Calculated properties

[r2SCAN+rVV10] AgIrTe4 in P2/m: field gradient Vzz (Ir) = 7.94 ×10²¹ V/m², field gradient's asymmetry (Ir) = 0.13, quadrupole coupling size (Ir) = 157 MHz, highest NQR line (Ir) = 78.6 MHz
[r2SCAN + spin-orbit coupling] Ag2PbGeS4 in Ama2 (remark: The undoped crystal's own electrons and holes change the coefficient by 10 μV/K or more up to 10¹⁸ per cm³ at 900 K, and the second set's often at heavier doping and lower temperature too. Those values hang on the gap, and on giving electrons and holes the same relaxation time. r2SCAN usually makes a gap too narrow): undoped Seebeck coefficient with scattering by density of states (600 K) = 27 μV/K
[r2SCAN+U with HSE06's shift] amorphous Ti40La37Bi23 oxide (remark: a learned potential made the glass): calculated Tauc gap = 3.972 eV, refractive index at 633 nm = 2.241
[r2SCAN + spin-orbit coupling] cubic ThP2O7, electron carriers (remark: The electrons are so heavy that they may hop rather than move in bands, which the calculation assumes): highest power factor over relaxation time (300 K) = 0.21 ×10¹⁰ W/(m K² s), highest power factor over relaxation time (600 K) = 0.30 ×10¹⁰ W/(m K² s)